Calculated properties

crystal & system & method & remark & top-interface n-type SBH change from its stoichiometric value [eV] \\
\hline
polar orthorhombic Hf0.5Zr0.5O2(111) thin film (space group Pca2_1) with iridium (111) top and bottom electrodes shorted together & 6 cation planes thick, ordered alloy, fcc Ir strained to fit the film, abrupt single-domain model, polarization counted from cubic fluorite, with 1/2 O added and 1/2 H added for each outermost cation at its top interface, polarized toward the top interface & TASK on r2SCAN+rVV10 geometries & not checked against measurements & 0.74 \\